{"compound": "gaseous MoHF2", "system": "name: difluorohydridomolybdenum", "method": "binary-encounter-Bethe (BEB) theory on Hartree-Fock orbitals with an ωB97M-V threshold", "remark": "not checked against measurements; Hartree-Fock's electronic state may differ from DFT's", "total electron ionization (EI) cross-section maximum [Å²]": 6.53, "electron ionization (EI) cross-section peak energy [eV]": 98}
{"compound": "4H-silicon carbide", "space_group": "P63mc, #186", "system": "lanthanum substitutional on carbon (La_C), on the 2b site with 4 Si neighbours at a mean 1.88 Å", "method": "r2SCAN with HSE06 band edges", "remark": "less sure for a partly filled d or f shell; an unsure finite-size correction; the host's gap may be too narrow; this method missed its lab check", "(4+/3+) transition level above the valence band [eV]": 0.51, "(4+/3+) transition level below the conduction band [eV]": 2.63, "(3+/2+) triple donor level above the valence band [eV]": 0.99, "(3+/2+) triple donor level below the conduction band [eV]": 2.15}
{"compound": "gaseous Cu(acac)(vtms)", "system": "acac: acetylacetonato, vtms: vinyltrimethylsilane", "method": "PBE0-D3(BJ)", "Cu-L bond length (L bound through O) [Å]": 1.919, "r_min(Cu–C), centre to ligand [Å]": 1.965, "longest Cu-C bond length, centre to ligand [Å]": 1.974, "IAO charge on the central Cu [e]": 0.94, "Bader partial charge on the Cu centre [e]": 0.78}
{"compound": "monoclinic HfO2(-111) hydroxylated to 2.3 bridged and 2.3 terminal OH groups/nm²", "system": "C atom (in C6H18N3Zr; bonded to 3 H and N; one of 6 alike) of reacted Zr(NMe2)4 (split into C6H18N3Zr (on Hf and O) and C2H7N (with H from the slab, with no bond to the surface)), coverage 0.76 per nm²", "method": "PBEsol ΔSCF on r2SCAN+rVV10 geometries", "remark": "not checked against measurements; other products may be lower", "C 1s CLS (reference: C coordinated to 3 H and 1 N in a free Zr(NMe2)4 molecule) [eV]": -0.10}
{"compound": "gaseous SiPhCl3", "method": "PBE0-D3(BJ)", "electric dipole moment [D]": 2.72, "energy of the highest occupied molecular orbital [eV]": -7.82, "calculated ΔE_HOMO-LUMO [eV]": 6.51, "zero-point energy (ZPE) [kJ mol⁻¹]": 254.9, "S°(298 K) [J/(mol K)]": 428, "ω of the strongest IR band (harmonic) [cm-1]": 600}
{"compound": "4H polytype of SiC (P6₃mc) with boron substituted for 6.25% of its silicon atoms (3.0×10²¹ dopants per cm³)", "system": "periodic array of neutral dopants, site beside 4 C (hexagonal), at the undoped r2SCAN lattice, site symmetry 3m, no spin-orbit coupling", "method": "LAK on r2SCAN geometries", "remark": "not checked against measurements; another form is close in energy, and other methods may prefer it", "rigid-band Fermi energy measured downward from the valence band edge of the dopant-free host at matched hole density [eV]": 0.338, "density of states at E_F with the host bands unperturbed and E_F shifted to give the same hole concentration [per eV per cm³]": 1.4e+22}
{"compound": "decomposition of chemisorbed or physisorbed CH3C(CH)N to surface-bound CH3C(C)N and H on Al/Ni-terminated NiAl(110)", "method": "rev-vdW-DF2", "remark": "not checked against measurements", "ΔE_r (each adsorbed species calculated separately) [eV]": 0.48}
{"compound": "aqueous reaction with reactants HCl and InCl2(PH2)(H2O) and products PH3 and InCl3(H2O)", "system": "undissociated molecules at 1 mol/L in pure water, no explicit solvent", "method": "LC-ωPBE-D3(BJ)/SMD//B3LYP-D4", "remark": "checked against only a few measurements", "Gibbs free energy of reaction at 25 °C [kJ mol⁻¹]": -51.2}
{"compound": "a regular Si-Si bond near the interface of Si4O5N2 on Si(001)", "system": "1.0 Å into the Si from interface 1, total charge 0, reaction: Si-Si + H2 → Si-H + H-Si", "method": "RPBE", "remark": "one path at one site in one model; not checked against measurements", "forward energy barrier [eV]": 2.21, "back-reaction barrier, E_b,rev [eV]": 1.55, "reaction energy ΔE_r (E_FS − E_IS) [eV]": 0.66}
{"compound": "pair of neutral Os and Pt atoms in vacuum", "system": "lowest electronic state found, head-on collision, by centre-of-mass energy", "method": "scalar-relativistic LDA", "remark": "not checked against measurements; lacks spin-orbit coupling, which matters here", "distance of closest approach r_0 at E = 1 eV [Å]": 1.766, "distance of closest approach r_0 at E = 3 eV [Å]": 1.716, "distance of closest approach r_0 at E = 10 eV [Å]": 1.601, "distance of closest approach r_0 at E = 30 eV [Å]": 1.440, "distance of closest approach r_0 at E = 100 eV [Å]": 1.221, "distance of closest approach r_0 at E = 300 eV [Å]": 1.004}
{"compound": "the gas-phase reaction CdMe2 + NH3 → CdMe(NH2) + CH4", "method": "ωB97M(2)//PBE0-D3(BJ)", "remark": "not checked against measurements", "reaction enthalpy ΔH_r at T = 298 K [kJ mol⁻¹]": -21.4}
{"compound": "SiO2 on Si(001) under 1.5% biaxial compression", "system": "O atom (bonded to 2 Si at 1.63 to 1.69 Å with an angle of 117°; 3.3 Å from the defect's centre; 0.5 Å into the Si from the interface) at a Si dangling bond (backed by three Si, a model of the Pb1 centre) (charge 0; spin moment 1 μB; 1.0 Å into the Si from the interface) in a stack", "method": "r2SCAN ΔSCF on HSE06 geometries", "remark": "atoms' shifts narrowly missed their lab check; one small model of the interface; the mean of any spin-split line", "O 1s chemical shift relative to the same atom in the absence of the defect [eV]": -0.02}
{"compound": "gaseous GeH3(NCO)⁻", "system": "doublet, anion of: (isocyanato)germane", "method": "ωB97X-D3(BJ)", "Ge Hirshfeld charge [e]": 0.04, "least positive hydrogen partial atomic charge (Hirshfeld) [e]": -0.16, "most positive hydrogen Hirshfeld atomic charge [e]": -0.12, "Hirshfeld charge on the isocyanato ligand [e]": -0.65, "Ge Hirshfeld spin population": 0.62, "minimum H atomic spin population (Hirshfeld)": 0.02}
{"compound": "ZnF2(110)", "system": "reaction Zn* + 2 F* + 2 H2(g) → Zn vacancy + ZnH2(g) + 2 HF(g) at a top Zn atom (originally bonded to 5 F), 1.65 nm² cell", "method": "RPBE//r2SCAN+rVV10", "remark": "r2SCAN+rVV10 missed its lab check on which materials etch", "energy of the overall reaction per atom removed [eV]": 2.70}
{"compound": "normal O site near the interface of an amorphous HfO2 film on amorphous InGaZnO4", "system": "3.3 Å into the amorphous HfO2 from interface 2, total charge +1, reaction: O-H → H on another O, sought towards the channel's middle", "method": "HSE06", "remark": "one path at one site in one model; the products have a lower arrangement; not checked against measurements", "back-reaction barrier, E_b,rev [eV]": 0.19}
{"compound": "hydroxylated (-111) surface of monoclinic ZrO2, with 4.5 bridging OH groups per nm²", "system": "reaction [C6H6N]* + MoCl5 → Cl* + [C6H6N]MoCl4 at a full inhibitor layer of aniline (bound by aniline + OH* → C6H6N* + H2O; 2.3 per nm²), less one molecule per cell,, 1.33 nm² cell, gas at 10 Pa", "method": "transition-state theory on rev-vdW-DF2//r2SCAN+rVV10", "remark": "not checked against measurements; in the adsorbed product the ligand only bridges to the surface; its electronic state is in doubt; no saddle was found; other bonds change too; the products lie above the transition state; with estimated vibrations", "log10 of the net turnover frequency in s⁻¹ at 250 °C, neglecting competing reactions": 4.1, "log10 of the net turnover frequency in s⁻¹ at 400 °C, neglecting competing reactions": 4.1, "log10 of the net turnover frequency in s⁻¹ at 550 °C, neglecting competing reactions": 4.0}